Calculated properties

BiTi4N2S (11-20) surface (space group P-6m2), 4.8-Å-thick slab
functional: HSE06
calculated band gap: 0.00 eV

MoRh2 (space group Pnma), (100) surface, 4.7 Å film
functional: HSE06
calculated band gap: 0.00 eV
experimental value: bulk MoRh2 (ε, hexagonal, P63/mmc): band gap 0 eV (a metal, no gap)

HgMnK2Cl6 (110) surface (space group P-1), 10.8-Å-thick slab
functional: GAM
remark: not the ground state
ionization energy: 6.36 eV

Zr2AuAg (space group I4/mmm)
functional: r²SCAN
density of states within about 0.4 eV of the Fermi level: 0.933 states/eV per atom